Calculated properties

| crystal | symmetry | functional | remark | mixing energy relative to Ni4GeSi3 and Co4GeSi3 in the Pm structure [meV atom⁻¹] |
|---|---|---|---|---|
| Co3NiGeSi3 | Pm | r2SCAN | doubtful: it includes the strain energy of another functional's geometry | 1.882 |